Calculated properties

At the HSE06 (with r²SCAN's spin-orbit coupling added) level, monoclinic Tl(BF4)F2 in P2_1 (gap: HSE06, wavelength: 589, thickness: 500) shows a computed E_gap with SO coupling of 3.80 eV and a computed band gap indirectness with SOC (E_dir − Eg) of 0.00 eV.